evGW0@PBEsol run on hexagonal CaCdAsH [#186], in the CaCdPH lattice finished: calculated band gap = 2.10 eV
PBEsol run on Ra2AsI [R-3m] finished: conduction-band effective mass = 0.44 mₑ